{"compound": "InGaZnO4 (amorphous, low density, 5.24 g/cm³)", "system": "O atom (bonded to 2 In, 1 Ga and 1 Zn at 1.87 to 2.36 Å), sample 4, generated by quenching, no defect introduced", "method": "r2SCAN", "remark": "such values missed their lab check; a learned potential made the glass", "¹⁷O quadrupole coupling C_Q (eQV_zz/h) [MHz]": 2.97, "electric-field-gradient (EFG) asymmetry η": 0.41}
{"compound": "SiO2 in non-crystalline form", "system": "one Cl2 molecule, site of lowest insertion energy in one supercell, nearest atom of the unperturbed glass 3.09 Å from its center, tightest contact Cl–O 3.11 Å, thermal motion neglected", "method": "r2SCAN+rVV10", "remark": "a learned potential made the glass", "highest harmonic frequency of the guest (host atoms fixed) [cm⁻¹]": 550, "guest harm. vib. freq. (2nd highest, glass fixed) [cm⁻¹]": 120, "harmonic vibrational frequency of the guest's 3rd highest mode with the glass atoms frozen [cm⁻¹]": 110, "4th highest harmonic frequency of the guest (host atoms fixed) [cm⁻¹]": 70, "5th highest harmonic frequency of the guest (host atoms fixed) [cm⁻¹]": 50, "6th highest harmonic frequency of the guest (host atoms fixed) [cm⁻¹]": 50}
{"compound": "adsorbed cobalt cluster of 2 atoms on clean monoclinic HfO2(-111)", "system": "putative global minimum, unreacted with the surface", "method": "r2SCAN+rVV10", "remark": "this method missed its lab check; the reference is hcp Co, though this method puts fcc lower", "E_form per atom (vs. bulk metal) [eV]": 2.15}